{"formula": "GeSi3", "sg": "P-4m2", "case": "Er on Si's site, an ordered alloy, on the 2g site with 2 Si + 2 Ge neighbours at a mean 2.38 Å", "xc": "DFT (r2SCAN)", "remark": "may be far off, from a poor partition", "Bader charge of the Er atom (defect charge +1) [e]": 1.51, "Bader charge of the Er atom (defect charge 0) [e]": 1.48, "Bader charge of the Er atom (defect charge -1) [e]": 1.61}